DFT results

Calculations on hexagonal TaMo3S8 in P-6m2 with PBE+D3(BJ) yield a ρ of 5.693 g/cc, an average nearest-neighbour interatomic distance of 2.417 Å, a lattice parameter along the a axis of 3.189 Å, a c lattice constant of 24.02 Å and an average of the 6 shortest interatomic distances from the Mo site of 2.408 Å. Calculations on tetragonal Ba2RuPbO6 in P4/mmm with PBEsol yield a ρ of 7.761 g/cc, an average nearest-neighbour interatomic distance of 2.189 Å, a lattice parameter along the a axis of 4.163 Å, a c lattice constant of 8.384 Å and an average of the 6 shortest interatomic distances from the Ru site of 2.026 Å. With PBEsol, we obtain for W3Mn in R-3m a ρ of 17.17 g/cc, an average nearest-neighbour interatomic distance of 2.666 Å, a lattice parameter along the a axis of 8.697 Å, a c lattice constant of 2.686 Å and an average of the 8 shortest interatomic distances from the Mn site of 2.671 Å. With PBE, we obtain for monoclinic Sc2GaN3 in C2/c a ρ of 5.057 g/cc, an average nearest-neighbour interatomic distance of 2.198 Å, a lattice parameter along the a axis of 5.416 Å, a lattice parameter b of 9.480 Å, a c lattice constant of 5.451 Å and a β (conventional cell) of 108.8 deg.